Calculated properties

formula; space group; case; functional; remark; result
TiGeSb; P4/nmm; -; r2SCAN; -; "√⟨u_c²⟩ of Ti at 298 K 0.062 angstrom; u_rms of Ti perpendicular to c at 298 K 0.067 angstrom; √⟨u_c²⟩ of Ge at 298 K 0.073 angstrom; u_rms of Ge perpendicular to c at 298 K 0.071 angstrom; √⟨u_c²⟩ of Sb at 298 K 0.080 angstrom; u_rms of Sb perpendicular to c at 298 K 0.069 angstrom"
MgSb4Se7; C2/m; mobile holes (h⁺); r²SCAN with spin–orbit coupling; The undoped crystal's own electrons and holes change the coefficient by 10 μV/K or more up to 10¹⁸ per cm³ at 600 K and up to 10¹⁹ at 900 K, and the second set's often at heavier doping and lower temperature too. Those values, of which some even have their sign reversed, hang on the gap, and on giving electrons and holes the same relaxation time. r2SCAN usually makes a gap too narrow. HSE06 gives these bands a gap of 0.58 eV; "thermopower S with 1e+18 carriers/cm³ at 900 K -108 μV/K; thermopower S with 1e+19 carriers/cm³ at 900 K 184 μV/K; thermopower S with 1e+20 carriers/cm³ at 900 K 311 μV/K; thermopower S with 1e+21 carriers/cm³ at 900 K 122 μV/K"
Cs2PdAs2; Cmcm; n-type conduction; r²SCAN with spin–orbit coupling; The undoped crystal's own electrons and holes change the coefficient by 10 μV/K or more up to 10¹⁹ per cm³ at 900 K, and the second set's often at heavier doping and lower temperature too. Those values hang on the gap, and on giving electrons and holes the same relaxation time. r2SCAN usually makes a gap too narrow. HSE06 gives these bands a gap of 1.40 eV; "thermopower S with 1e+18 carriers/cm³ at 300 K -593 μV/K; thermopower S with 1e+19 carriers/cm³ at 300 K -396 μV/K; thermopower S with 1e+20 carriers/cm³ at 300 K -210 μV/K; thermopower S with 1e+21 carriers/cm³ at 300 K -68 μV/K"
ordered ZnTe0.5Se0.5; P-4m2; -; r²SCAN+rVV10; -; "mean coefficient of linear thermal expansion at 1000 K 8.6 ×10⁻⁶ K⁻¹; mean coefficient of linear thermal expansion at 1300 K 8.6 ×10⁻⁶ K⁻¹"
MgAl2GeN4; I-42m; -; r2SCAN; -; "implicit (volume expansion) part of the temperature derivative of the energy gap at 300 K -0.10 meV/K; lattice expansion contribution to the zero-point renormalization of the band gap -70 meV; thermal expansion contribution to the band gap renormalization at 300 K (including zero-point expansion) -82 meV"
MgAl4S7; Pmn2_1; -; r2SCAN; -; "high-frequency dielectric constant 4.09; ionic dielectric constant 3.79; refractive index 2.02; birefringence Δn 0.066; electronic zero-frequency reflectivity R(0) 0.114; electronic polarizability α_e 34.6 Å³ per formula unit"
K3NbO(HF2)F5; C2/c; -; r2SCAN; -; bulk modulus B 26 GPa
Sn2SeS; Pmn21; -; r²SCAN+rVV10 and r²SCAN; -; "Fröhlich polaron constant α of conduction electrons 0.454; stabilisation energy of the electron polaron 12 meV; electron polaron effective mass 0.27 m₀; Fröhlich polaron coupling constant for holes 0.589; stabilisation energy of the hole polaron 16 meV; m_pol (holes) 0.40 m₀"